First-principles data

Compound; Space group; System; Functional; Remark; Result
Ca5Ag4Al; P4/mmm, no. 123; -; GGA-PBEsol; -; "second-order elastic constant C44 28.55 GPa; Poisson's ratio (Voigt–Reuss–Hill average) 0.297; longitudinal wave speed c_L in a polycrystal 3.910 km s⁻¹; polycrystalline shear wave velocity 2.100 km s⁻¹; θ_D from the mean sound velocity 241.1 K"
RuPd2NiSi4; Pm, no. 6; uniaxially strained by +1% along [010]; HSE; -; electronic density of states near the Fermi level (within about 0.2 eV) 0.146 states/eV per atom
K2NaGeOF5; I4mm; +2.25% biaxial strain in the (110) plane; HSE; -; "computed minimum direct energy gap 5.276 eV; hole effective mass (harmonic mean over directions) 3.084 m0; ΔE vs. the undeformed cell 2.544 meV atom⁻¹; average in-plane normal stress (+ tensile, − compressive) 1.552 GPa"
Sn5S2Se2Te; R3m, no. 160; -; HSE; -; formation enthalpy -0.34 eV/atom
Ag2YGaGeO6; C2; at 3 GPa; CHGNet 0.3.0 (machine-learned potential); -; mean atomic volume 14.2 Å³/atom
Cd3ZnTe4; P-43m; -; GW (G₀W₀@HSE06); -; computed energy band gap 2.03 eV
Y2O2Te; I4/mmm; +2% biaxial strain in the (110) plane; GGA-PBEsol; doubtful; electron band mass 1.84 m0
Hf2CS MAX phase; P6_3/mmc, no. 194; -; OFR2; -; formation enthalpy -1.51 eV/atom
Pt4Cu3; R3, no. 146; -; MEAM (force field); -; "second-order elastic constant C44 42.08 GPa; Poisson's ratio (Voigt–Reuss–Hill average) 0.392; longitudinal wave speed c_L in a polycrystal 4.007 km s⁻¹; polycrystalline shear wave velocity 1.691 km s⁻¹; θ_D from the mean sound velocity 236.9 K"
CoTe5; Cmmm, no. 65; -; DFT-LDA; -; mean atomic volume 26.9 Å³/atom
Tl2FeFCl3; Immm, no. 71; -; r2SCAN+rVV10; not the ground state; largest single-site spin moment (m_max) 3.526 μ_B
CuTa2O6; P42/mnm; -; PBEsol+SOC; -; net magnetic moment μ 0.11 μB/atom